Calculations on monoclinic calcium peroxide (No. 15) with MACE-MPA-0 (machine-learned potential) yield a formation energy from the elements of -2.1 eV per atom. Experiment gives CaO2 (I4/mmm) a formation enthalpy of -661 kJ/mol (298 K).

Calculations on trigonal lithium hexafluorosilicate (No. 162) (on the lattice of Li2TiF6) with DFT-PBEsol (remark: doubtful: two programs disagree under PBEsol) yield a wavenumber of the lowest-lying optical phonon at the Brillouin zone centre (negative if imaginary) of -102.2 cm⁻¹.

With SevenNet-0 (machine-learned potential), we obtain for rhombohedral InAl3AsSb3 (No. 160) a formation energy from the elements of -0.2 eV per atom.

Calculations on rhombohedral Ca2AuP (No. 160) (on the lattice of Ba2AuP) with PBE0 yield a calculated Eg of 2.3 eV.

With DFT-r2SCAN, we obtain for monoclinic Ge2BiInSe5 (No. 8) a wavenumber of the lowest-lying optical phonon at the Brillouin zone centre (negative if imaginary) of -70.94 cm⁻¹.

Calculations on triclinic CaMg3As2N6 (No. 1) with DFT-r2SCAN yield a cell parameter a of 5.075 Å, a cell length b of 5.883 Å, a lattice parameter c of 5.891 Å, a mass per unit volume of 3.776 g cm⁻³ and a nearest-neighbor distance averaged over all atoms of 1.898 Å.

Calculations on trigonal InAl3N2As2 (No. 156) with DFT-HSE06 yield a bulk modulus B0 of 104 GPa.

Calculations on hexagonal Mg3Sc3Zn2Al (No. 189) (on the lattice of Mg3Y3Zn2Al) with DFT-PBEsol yield a bulk resistivity at room temperature of 57 micro-ohm cm.

Calculations on tetragonal Nb2Pd (No. 140) (on the lattice of Nb2Ni) with PET-OMat-S (machine-learned potential) (remark: without LO-TO splitting) yield a highest-frequency Γ mode without LO–TO splitting of 403 cm⁻¹.

With DFT-HSE06, we obtain for Ba2Pt3Ga (Pmm2) a Debye temperature from elastic constants of 175.5 K.

Calculations on orthorhombic AgCNS (No. 58) (+1.5% biaxial strain in the (001) plane, other dimensions held) with DFT-r2SCAN yield an E_strained − E_unstrained of 1.342 meV per atom and an average in-plane normal stress (+ tensile, − compressive) of 0.674 GPa.

Calculations on rhombohedral CdHgTe2 (No. 160) with PBEsol+D3(BJ) yield an average volume per atom of 33 A^3/atom.